First-principles data

transition-state theory on r2SCAN+rVV10 gives the reaction O-[C5H13O2Si]* + Ru(EtCp)(dmpd) → O-Ru(EtCp)* + [C5H13O2Si]dmpd (Ru(EtCp)(dmpd) = (2,4-dimethylpentadienyl)(ethylcyclopentadienyl)ruthenium) at a full inhibitor layer of trimethoxy(propyl)silane (bound by Si(nPr)(OMe)3 + H* → SiC5H13O2* + CH4O; 2.8 per nm²) on amorphous SiO2 with 4.1 OH/nm² (1.45 nm² surface unit cell, gas-phase pressure of 10 Pa) (remark: not checked against measurements; a structure isn't fully relaxed; from a constrained structure, not a true saddle; one patch of a glass that a learned potential made; the final products' energy is unknown; the slab has a lower form; with estimated vibrations) a log10 of the site-normalised net rate (s⁻¹) at 150 °C, parallel reactions not considered of -60.0, a log10 of the site-normalised net rate (s⁻¹) at 250 °C, parallel reactions not considered of -48.9 and a log10 of the site-normalised net rate (s⁻¹) at 350 °C, parallel reactions not considered of -41.3.
transition-state theory on optB88-vdW//r2SCAN+rVV10 gives the reaction Mo(CO)6 → MoC6O6(NH2)* (in which the surface's Si-N bond parts, with what it took from the surface in brackets) at a full inhibitor layer of butylamine (bound by BuNH2 → C4H11N*; 1.7 per nm²), less one molecule per cell, on a-Si3N4 with an areal density of 4.3 per nm² for NH2 and 4.3 per nm² for NH (1.16 nm² surface unit cell, gas-phase pressure of 10 Pa) (remark: not checked against measurements; its edge-sharing tetrahedra may be unusually reactive; one patch of a glass that a learned potential made; the slab has a lower form; with estimated vibrations) a log10 of the site-normalised net rate (s⁻¹) at 150 °C, parallel reactions not considered of -8.1, a log10 of the site-normalised net rate (s⁻¹) at 250 °C, parallel reactions not considered of -6.9 and a log10 of the site-normalised net rate (s⁻¹) at 350 °C, parallel reactions not considered of -6.5.